First-principles data

According to r2SCAN, orthorhombic Sc3GaS in #62 has a mean Bader charge on scandium atoms of 1.33 e, a mean Bader charge on gallium atoms of -2.19 e and a mean Bader charge on sulfur atoms of -1.79 e. At the r²SCAN+U level, orthorhombic Fr2PuO3 in #36 shows a mean Bader charge on francium atoms of 0.83 e, a mean Bader charge on plutonium atoms of 2.28 e and a mean Bader charge on oxygen atoms of -1.32 e.